DFT results

* Zr3Cu3SiGe2 (P-62m): optPBE-vdW formation energy -0.53 eV per atom
* RbCdP (P-6m2): GGA-PBEsol elastic constant C33 40.73 GPa, elastic constant C44 11.77 GPa, Poisson's ratio (Hill average) 0.249, longitudinal speed of sound in a polycrystal 3.693 km/s, transverse speed of sound in a polycrystal 2.135 km/s, elastic Debye temperature 228.5 K
* Mg2Zn3CdS2Se4 (P1), (100) biaxial strain, ε = -1.5%: DD-RSH-CAM calculated band gap 3.52 eV
* Zn2CdHgS3Se (Pm), (001) biaxial strain, ε = +2.4%: optB88-vdW calculated band gap 0.43 eV